Calculated properties

LC-ωPBE-D3(BJ)/SMD//B3LYP-D4 run on Ti–O bond cleavage in Ti(OH)3-OTi(OH)3 (a cluster model of TiO2) by H3PO4 in aqueous solution, explicit solvation by 2 further H2O, 1 mol dm⁻³ etchant, mechanism in which the metal first coordinates the new ligand (remark: this method missed its lab check; the change with temperature is unreliable; B3LYP-D4 and ωB97M-V disagree, so the saddle may be misplaced; the metal has fewer neighbors than in many solids, so may react far more easily than its film; the metal may hold too few waters; ωB97M-V's barriers on metals are below measured ones; forms with a further bridge, which can be much lower, were left out) finished: log10 of the Eyring rate constant per bond (s⁻¹) at 80 °C and 1 M etchant = 5.5, log10 of the Eyring rate constant per bond (s⁻¹) at 160 °C and 1 M etchant = 7.0
HSE06 on r2SCAN+rVV10 geometries run on rock salt GaN with Ca on 16.7% of the cation sites and Sn on 16.7% of the cation sites, stress-free, one quasi-random Ga32Ca8Sn8N48 cell (remark: this method missed its lab check) finished: calculated VBM–CBM gap (counting any defect levels) = 2.05 eV
rev-vdW-DF2 run on a 5-atom Fe cluster on monolayer WS2, lowest form found, unreacted with the surface (remark: the same calculation in r2SCAN+rVV10 missed its lab check) finished: Eb/n relative to isolated adatoms (positive = attractive) = 1.00 eV, adatom detachment energy (one atom, final state an isolated adatom) = 1.36 eV, energy per atom relative to the bulk metal = 2.08 eV, mean adsorption energy per atom relative to free atoms (positive = exothermic) = 2.95 eV
HSE06 run on polar orthorhombic hafnium(IV) oxide (Pca21), yttrium-zirconium pair (Y_Hf–Zr_Hf), charge 0, spin 1/2, about C1 symmetry, nucleus: O with 2 Hf at 2.02 to 2.13 Å and 1 Y at 2.43 Å, 2.35 Å from the atom with the most spin (remark: the electron may be partly the host's own) finished: oxygen-17 hyperfine interaction tensor eigenvalue closest to zero = 16.0 MHz, ¹⁷O A-tensor eigenvalue of intermediate magnitude = 17.2 MHz, oxygen-17 hyperfine interaction tensor eigenvalue farthest from zero = -157 MHz, core contribution to the ¹⁷O Fermi contact term = 49.8 MHz
r2SCAN+rVV10//rev-vdW-DF2 run on SiH3CH3 on Ni/Si-terminated NiSi(111) with preadsorbed Cp (1.9 nm⁻²), lateral cell area: 1.54 nm² (remark: the same calculation in rev-vdW-DF2 missed its lab check on clean surfaces; an adsorbed state may be short-lived) finished: surface binding energy of the adsorbate, Eb (negative if bound) = -0.34 eV
ωB97M-V/SMD//B3LYP-D4 run on the second intermediate in the aqueous cleavage of the Si-Si bond of SiH2(OH)-SiH3 (a cluster model of silicon) by NH2O⁻, 3 further explicit waters, etchant at 1 mol/L, associative path; at this point: with the bond broken and a new group on the center finished: partial charge on the central Si from IAO population analysis = 1.36 e, IAO partial charge of the leaving silicon atom = -0.26 e
PBEsol + Landauer transport run on Sn_Al at the (211) twin boundary in θ-CuAl2, boundary loaded with 1.36 solute atoms per nm² (remark: the same calculation in r2SCAN missed its lab check on pure metals' clean boundaries; may include another fault beside the boundary; may not be converged) finished: solute-induced increase in specific grain boundary resistance = 0.005 fΩ m², area-specific resistance = 0.872 fΩ m², average electron reflection coefficient = 46.2 %, Landauer conductance divided by cross-sectional area = 0.5303 ×10¹⁵ S/m²
HSE06 run on tetragonal strontium titanium trioxide, substitutional nickel impurity at the titanium site (Ni_Ti), charge -2, spin 1, about C4h symmetry (remark: some of the distortion may be the host's own) finished: summed spin population Σρ(Ni) = 1.74 electrons, summed spin population Σρ(O) = 0.21 electrons, summed spin population Σρ(Sr) = -0.01 electrons, summed spin population Σρ(Ti) = 0.06 electrons
PBE0-D3(BJ) on r2SCAN+rVV10 geometries run on a-Nb2O5, reaction Nb-O + H2 → Nb-H + H-O of one molecule with one Nb-O bond, on average for 3 bonds taken as representative (remark: barely checked against measurements; a learned potential made the glass; probably about 0.2 eV too low, to judge by coupled cluster on molecules; the search is unsure in glasses with a metal; reducing the cations instead may be far more favourable; at some sites the attacked bond doesn't fully break; at some sites a higher saddle may lie on the way) finished: energy of the activated complex relative to the free gas and the bare glass = 1.69 eV
HSE06 on r2SCAN geometries run on amorphous indium-zinc oxide (1:2 In:Zn), H atom (neighbours In at 1.84 Å (which has 5 O), In at 2.00 Å (4 O); nearest O at 2.65 and 2.71 Å) at an O vacancy holding two H (charge 0; as two H on metals; the missing O was bonded to 2 In and 2 Zn; nearest metals Zn at 1.9 Å, In at 2.4 Å, Zn at 2.6 Å, In at 2.8 Å and Zn at 3.0 Å) (remark: such values missed their lab check, which had only other elements; a learned potential made the glass) finished: ²H quadrupole coupling constant C_Q = 0.065 MHz, electric-field-gradient (EFG) asymmetry η = 0.12
r2SCAN+rVV10 run on clean (-111)-oriented monoclinic ZrO2 surface, Si atom (bonded to 3 Cl and Si) of intact adsorbed Si2Cl6, at a coverage of 0.75/nm² (remark: at best metastable, as a reacted form is lower) finished: length of the shortest silicon–chlorine bond = 2.04 angstrom, length of the longest silicon–chlorine bond = 2.15 angstrom, interatomic distance between bonded Si atoms = 2.36 angstrom, z − z(top heavy atom of the adsorbate-free surface) = 2.6 angstrom
transition-state theory on RPBE with r2SCAN+rVV10's prefactor run on a single Mg adatom on Zn(0001) (remark: the same calculation in r2SCAN+rVV10 missed its lab check on barriers; only a scale, as the barrier is under 3 kT) finished: rate constant k_hop(25 °C) per path, easiest direction = 7.9e+11 s⁻¹, rate constant k_hop(100 °C) per path, easiest direction = 8.4e+11 s⁻¹, rate constant k_hop(250 °C) per path, easiest direction = 8.9e+11 s⁻¹, rate constant k_hop(400 °C) per path, easiest direction = 9.2e+11 s⁻¹
r²SCAN run on amorphous gallium-zinc oxide (5:1 Ga:Zn), O atom (bonded to 3 Ga and 1 Zn; 3.19 Å from the defect) at interstitial H (charge -1; as H on metal; nearest metals Ga at 1.6 Å, Ga at 2.3 Å, Ga at 2.6 Å, Ga at 3.0 Å and Ga at 3.2 Å) (remark: such values missed their lab check; a learned potential made the glass; usually not the lowest form at this charge) finished: ¹⁷O quadrupole coupling C_Q (eQV_zz/h) = -1.85 MHz, electric-field-gradient (EFG) asymmetry η = 0.69
PBEsol ΔSCF on r2SCAN+rVV10 geometries run on (0001)-oriented crystalline SiO2 (α-quartz) with 9.7 geminal surface hydroxyls per nm², Al atom (in C2H6Al; bonded to 2 C, and to 2 O of the surface) of the adsorbed product of the step O-H* + AlMe3 → O-AlMe2* + CH4, at a coverage of 0.70/nm² (remark: not checked against measurements; the product may have lower forms) finished: Al 2p3/2 chemical shift referenced to Al bonded to 3 C in trimethylaluminum (TMA) vapor = -0.71 eV
r²SCAN run on ZB Al0.75Sc0.25N containing 8.33% calcium and 8.33% titanium (cation basis), fully relaxed Al28Sc12Ti4Ca4N48 supercell, one special quasi-random structure (remark: not checked against measurements) finished: E − Ewz = 123.9 meV per formula unit
PBEsol on HSE06 geometries run on elemental silicon, gold-manganese pair (Au_Si–Mn_i), defect charge 0, total spin 2, approximate point group Cs (remark: sensitive to the k-mesh) finished: summed spin population Σρ(Au) = -0.02 electrons, summed spin population Σρ(Mn) = 3.09 electrons, summed spin population Σρ(Si) = 0.92 electrons
RPBE run on 4-atom Zn cluster on TiN(111) terminated by a complete F layer at the positions of the next N layer, lowest-energy structure found, unreacted with the surface (remark: the same calculation in r2SCAN+rVV10 missed its lab check; an idealized termination) finished: Eb/n relative to isolated adatoms (positive = attractive) = 0.10 eV, adatom detachment energy (one atom, final state an isolated adatom) = 0.34 eV, energy per atom relative to the bulk metal = 0.62 eV, mean adsorption energy per atom relative to free atoms (positive = exothermic) = 0.12 eV, fragmentation energy into adsorbed clusters of 2 and 2 atoms = 0.40 eV
transition-state theory on RPBE run on a single Ta adatom on Al(111) under 3% of biaxial tension (remark: not checked against measurements; the prefactor is assumed, and may be tenfold off; only a scale, as the barrier is under 3 kT) finished: Γex per path for adatom exchange with a surface atom at 250 °C = 1.2e+12 s⁻¹, Γex per path for adatom exchange with a surface atom at 400 °C = 2.5e+12 s⁻¹
HSE06 run on model 2 of an amorphous SiO2 film on amorphous InGaZnO4, O atom (bonded to 2 Si at 1.61 to 1.62 Å with an angle of 142°; 2.9 Å from the defect's centre; 2.4 Å into the amorphous SiO2 from the interface) at an O vacancy with added Cl (charge +1; 0.4 Å into the amorphous SiO2 from the interface) in a stack (remark: one small model of the interface; includes a wider rearrangement of the stack) finished: net charge on O from ground-state IAO population analysis = -0.92 e
HSE06 on r2SCAN geometries run on amorphous phase of In-Ga-Zn-O with 5:1:6 cation stoichiometry, Ga atom (bonded to 4 O; 2.63 Å from the defect) at interstitial H (charge +1; as a hydroxyl; nearest metals Ga at 2.6 Å, In at 2.7 Å, In at 2.8 Å, In at 2.9 Å and Zn at 3.3 Å) (remark: such values missed their lab check; a learned potential made the glass) finished: NQCC C_Q for Ga-71 = 16.4 MHz
HSE06 ΔSCF on r2SCAN+rVV10 geometries run on NH2/NH-terminated β-Si3N4(0001) with 6.0 NH2 nm⁻² and 6.0 NH nm⁻², C atom (in C13H17HfO; bonded to H, 2 C and Hf; one of 8 alike) of the adsorbed product of the step N-H* + Hf(MeCp)2Me(OMe) → N-Hf(MeCp)2(OMe)* + CH4, at a coverage of 0.67/nm² (remark: not checked against measurements; the product may have lower forms) finished: core-level C 1s binding-energy shift (relative to C bonded to H, 2 C and Hf in gaseous Hf(MeCp)2Me(OMe), a mean over 4 such atoms) = -0.99 eV
LAK on r2SCAN geometries run on a-InGaZnO4 cooled at a rate of 270 × 10¹² K/s, O atom (bonded to 1 In and 2 Zn; 3.03 Å from the defect) at interstitial H (charge -1; as a hydroxyl; nearest metals In at 2.4 Å, In at 2.6 Å, Zn at 2.6 Å, Zn at 2.8 Å and Ga at 2.9 Å) (remark: such values missed their lab check; a learned potential made the glass; it may ionize in a larger cell; metals trap two of the electrons, and in HSE06 such forms are almost never as stable as charge +1; includes a lasting rearrangement of the glass) finished: ¹⁷O quadrupole coupling C_Q (eQV_zz/h) = 4.49 MHz
transition-state theory on r2SCAN+rVV10 run on bare cubic zinc-blende ZnS(110), etch step SF4(g) → F (on 1 Zn) + SF3 (on 1 S and 1 Zn) (SF4 breaking its S-F bond), A = 1.22 nm² per surface cell (remark: not checked against measurements) finished: log10 r (r in s⁻¹ per free site) from the gas phase at 1 Torr, 25 °C = -8.5, log10 r (r in s⁻¹ per free site) from the gas phase at 1 Torr, 250 °C = -4.3, log10 r (r in s⁻¹ per free site) from the gas phase at 1 Torr, 600 °C = -1.9, log10 of the first-order rate constant in s⁻¹ for reaction of the adsorbed reactant at 25 °C = -8.2, log10 of the first-order rate constant in s⁻¹ for reaction of the adsorbed reactant at 250 °C = 0.6, log10 of the first-order rate constant in s⁻¹ for reaction of the adsorbed reactant at 600 °C = 5.3
RPBE run on LuAlSi (Cmcm) (remark: not checked against measurements) finished: electron-phonon coupling constant λ = 0.282, transport electron-phonon coupling constant λtr along a = 0.290, electron–phonon transport coupling parameter λtr for current along b = 0.282, λtr,c = 0.267, Allen-Dynes logarithmic average phonon frequency = 19.8 meV